DFT results

Pd3NiSi4 [I4mm]; DFT (r2SCAN); volume: 14 Å³ per atom
AuNb [Cmme]; r2SCAN+SOC; density of states within about 0.4 eV of the Fermi level: 0.611 states/eV per atom